1. CaAuAs (space group P-6m2): hybrid DFT (HSE06) (remark: doubtful: it includes the strain energy of another functional's geometry) energy per atom referenced to the P63mc structure 42.57 meV per atom
2. BaPdO3 (space group P63/mmc): rSCAN (remark: doubtful: it includes the strain energy of another functional's geometry) energy per atom referenced to the P63mc structure 10.02 meV per atom
3. barium oxide (space group F-43m): DFT (r2SCAN) energy per atom referenced to the P63mc structure -3.14 meV per atom
4. CdZnS2 (space group P3m1): DFT (PBEsol) energy per atom referenced to the P63mc structure 1.07 meV per atom
5. silicon carbide (space group P-6m2): RPA@r2SCAN energy per atom referenced to the P63mc structure 1471 meV per atom
6. ZrCuSn (space group P-6m2): hybrid DFT (HSE06) (remark: doubtful: it includes the strain energy of another functional's geometry) energy per atom referenced to the P63mc structure 49.94 meV per atom